Computed values

| Compound | System | Functional | Remark | Result |
|---|---|---|---|---|
| pristine TiN(100) | reaction AlH3(NMe3) → AlH3* + NMe3* (AlH3(NMe3) = trihydrido(trimethylamine)aluminium) at a full inhibitor layer of aniline (bound by aniline → C6H6N* + ½ H2; 4.5 per nm²), 1.78 nm² cell | optB88-vdW//r2SCAN+rVV10 | not checked against measurements; other bonds change too; the inhibitors move aside, over an unknown barrier | reaction energy (from the separated reactants to the adsorbed products) 0.54 eV |
| clean Cu(111) | tricarbonyl(trimethylenemethane)ruthenium adsorbed on a full inhibitor layer of butanoic acid (bound by nPrCOOH → C4H7O2* + ½ H2; 6.1 per nm²), 1.48 nm² cell | r2SCAN+rVV10 | not checked against measurements | molecular adsorption energy (negative if bound) -0.40 eV |
| amorphous SiO₂ with 4.1×10¹⁴ OH/cm² | reaction O-H* + Ru(tmm)(CO)3 → O-Ru(CO)3(tmm·H)* (Ru(tmm)(CO)3 = tricarbonyl(trimethylenemethane)ruthenium) at a full inhibitor layer of phenylphosphonic acid (bound by PhPO3H2 + OH* → PC6H6O3* + H2O; 3.4 per nm²), less one molecule per cell,, 1.45 nm² cell, gas at 10 Pa | transition-state theory on r2SCAN+rVV10 | not checked against measurements; one patch of a glass that a learned potential made; the slab has a lower form; with estimated vibrations | log10 of the prefactor of the reaction from the adsorbed state in s⁻¹ (250 °C) 11.9; log10 of the rate constant of the reaction from the adsorbed state in s⁻¹ (250 °C) -2.5 |
| amine-functionalized monoclinic HfO₂(001) bearing 3.8 bridging NH₂ and 3.8 bridging OH groups per square nanometer | reaction [C6H6N]* + HfCl4 → Cl* + [C6H6N]HfCl3 at a full inhibitor layer of aniline (bound by aniline + NH2* → C6H6N* + NH3; 3.8 per nm²), 1.06 nm² cell | rev-vdW-DF2//r2SCAN+rVV10 | not checked against measurements; the slab has a lower form | reaction energy (from the separated reactants to the separated products) 1.05 eV |
| bare W(110) | reaction MoCl5 → MoCl4* + Cl* at a full inhibitor layer of octylphosphonic acid (bound by OctPO3H2 → PC8H18O3* + ½ H2; 5.4 per nm²), less one molecule per cell,, 1.48 nm² cell, gas at 10 Pa | transition-state theory on r2SCAN+rVV10 | not checked against measurements; an inhibitor lifts off the surface, over an unknown barrier; from a constrained structure, not a true saddle; includes a rearrangement of the surface; other bonds change too; the adsorbed precursor is ionized, so this holds only at about one per cell; the inhibitors move aside, over an unknown barrier; the reference layer relaxed to a lower form; the top may be a constrained point on the way into the layer; the top may be too high; with estimated vibrations | log10 of the net rate per site in s⁻¹, ignoring competing reactions (250 °C) 4.1; log10 of the net rate per site in s⁻¹, ignoring competing reactions (400 °C) 4.1; log10 of the net rate per site in s⁻¹, ignoring competing reactions (550 °C) 3.7 |
| bare Ru(0001) | reaction C7H15F3NSi* → CH2* + C6H13F3NSi* at a full inhibitor layer of (dimethylamino)dimethyl(3,3,3-trifluoropropyl)silane (bound by SiMe2(C2H4CF3)(NMe2) → SiC7H15NF3* + ½ H2; 1.9 per nm²), 1.57 nm² cell | transition-state theory on rev-vdW-DF2//r2SCAN+rVV10 | r2SCAN+rVV10 missed its lab check on layers' densities and losses; faster ways of decomposing weren't searched; the product can fall back, so it assumes a further step that takes 1 s; the products may lie far above their lowest places; with estimated vibrations | log10 of the net rate per site in s⁻¹, ignoring competing reactions (150 °C) 4.1; log10 of the net rate per site in s⁻¹, ignoring competing reactions (250 °C) 3.1; log10 of the net rate per site in s⁻¹, ignoring competing reactions (350 °C) 2.5; log10 of the net rate per site in s⁻¹, ignoring competing reactions (450 °C) 2.0 |
| amorphous Si3N4 with 4.3 NH2 and 4.3 NH per nm² | reaction N-H* + Si(NCO)4 → N-Si(NCO)3* + HNCO, 1.16 nm² cell | rev-vdW-DF2//r2SCAN+rVV10 | not checked against measurements; its edge-sharing tetrahedra may be unusually reactive; one patch of a glass that a learned potential made; the slab has a lower form | reaction energy (from the separated reactants to the adsorbed products) -1.23 eV; reaction energy (from the separated reactants to the separated products) -0.73 eV; desorption energy of the gaseous product 0.50 eV |
| NH₂/H-terminated Si(100)-(2×1) (one of each per dimer, all NH₂ on the same side of the dimer row) | tetrakis(dimethylamido)hafnium adsorbed on a full inhibitor layer of butanethiol (bound by BuSH + NH2* → C4H9S* + NH3; 3.4 per nm²), 1.18 nm² cell | transition-state theory on optB88-vdW//r2SCAN+rVV10 | not checked against measurements; with estimated vibrations | log10 of the rate constant of molecular desorption in s⁻¹ (150 °C) 9.4; log10 of the rate constant of molecular desorption in s⁻¹ (250 °C) 11.3; log10 of the rate constant of molecular desorption in s⁻¹ (350 °C) 12.5 |